Calculated properties

PBEsol run on HfSnTe4, 2D sheet finished: work function = 5.27 eV
rev-vdW-DF2 run on BaSn3O4 in Cm finished: average nearest-neighbor distance at the 4-coordinate Ba site = 2.575 Å
LDA run on Ba3Au2 in R-3, -2% biaxial strain in the (0001) plane finished: density of states within about 0.4 eV of the Fermi energy = 0.844 states/eV per atom
PET-OMat-S (machine-learned potential) run on tetragonal KLiMoN2 in P-4m2, No. 115 finished: frequency of the lowest Γ-point optical mode (negative values denote imaginary frequencies) = 58.27 1/cm